compound & space group & theory & density [g/cm³] & energy above competing phases [meV/atom] & cohesive energy [eV/atom] & lab value \\
\hline
ZnF₂ & No. 164 & r²SCAN+rVV10 & 4.86 & 101 & 3.67 & ZnF2 (P42/mnm): cohesive energy = 244.8 kcal/mol (experimental atomization energy per formula unit); ZnF2 (tetragonal, P42/mnm): density = 4.84 g/cm³ \\
Sr₃GeO₅ & No. 186 & r²SCAN & 4.61 & 16 & 5.39 & - \\